Calculated properties

a-Ta2O5 with OH coverage of 4.7 nm⁻², O atom (in C6H15O3Ti; bonded to H and Ti; accepting an H bond from O, donating an H bond to O) of the adsorbed product of the step O-Ti(OiPr)3* + H2O → O-Ti(OH)(OiPr)2* + iPrOH (earlier: Ti(OiPr)4 binds at O-H and loses OiPr as iPrOH), at a coverage of 0.79/nm²
functional: r2SCAN+rVV10
remark: one small patch, and a learned potential made the glass; the surface is metastable, as it has a lower form; the product may have lower forms
interatomic distance between bonded O and H atoms: 0.98 Å
interatomic distance between bonded O and Ti atoms: 1.83 Å
r(H···A) as hydrogen-bond acceptor from O–H: 1.88 Å
H-to-acceptor separation in the H bond donated to oxygen: 1.77 Å
perpendicular height above the outermost heavy atom of the adsorbate-free substrate: -0.6 Å

Co(0001) (clean surface), O atom (bonded to H and O, and to Co of the surface) of intact adsorbed H2O2, at a coverage of 1.19/nm²
functional: r2SCAN+rVV10
remark: at best metastable, as a reacted form is lower
interatomic distance between bonded O and H atoms: 0.97 Å
d_O-O: 1.47 Å
adsorbate–surface O–Co bond length: 2.11 Å
perpendicular height above the outermost heavy atom of the adsorbate-free substrate: 2.2 Å

(0001)-oriented wurtzite-phase ZnO, surface-hydroxylated to 5.6 bridging OH groups/nm², O atom (bonded to H and C, and to Zn of the surface; donating an H bond to O) of intact adsorbed HCOOH, at a coverage of 0.92/nm²
functional: r2SCAN+rVV10
remark: the slab has an unscreened polarization field; at best metastable, as a reacted form is lower; a bond of the surface opens
interatomic distance between bonded O and H atoms: 1.00 Å
interatomic distance between bonded O and C atoms: 1.48 Å
adsorbate–surface O–Zn bond length: 2.05 Å
H-to-acceptor separation in the H bond donated to oxygen: 1.67 Å
perpendicular height above the outermost heavy atom of the adsorbate-free substrate: 0.6 Å

hydroxylated α-cristobalite SiO2(101) (single silanols, 4.9 OH/nm²), surface O atom (bonded to H and Si, and to V of the adsorbate; level with the adsorbate-free surface's top heavy atom) beside the adsorbed product of the step O-VO(OiPr)2* + H → O-VO(OiPr)* + iPrOH (earlier: VO(OiPr)3 binds at O-H and loses OiPr as iPrOH), at a coverage of 0.61/nm²
functional: r2SCAN+rVV10
remark: the product may have lower forms
interatomic distance between bonded O and H atoms: 0.97 Å
interatomic distance between bonded O and Si atoms: 1.68 Å
surface–adsorbate O–V bond length: 2.09 Å

rutile SnO2(110) hydroxylated to 4.7 terminal OH and 4.7 bridging OH per nm², surface O atom (bonded to H and Sn, and to Ga of the adsorbate; donating an H bond to O; 0.1 Å above the adsorbate-free surface's top heavy atom) beside the adsorbed product of the step O-H* + GaEt3 → O-GaEt2* + C2H6, at a coverage of 0.78/nm²
functional: r2SCAN+rVV10
remark: the product may have lower forms
interatomic distance between bonded O and H atoms: 0.98 Å
interatomic distance between bonded O and Sn atoms: 2.09 Å
O(surface)-Ga(adsorbate) bond distance: 2.02 Å
H-to-acceptor separation in the H bond donated to oxygen: 2.10 Å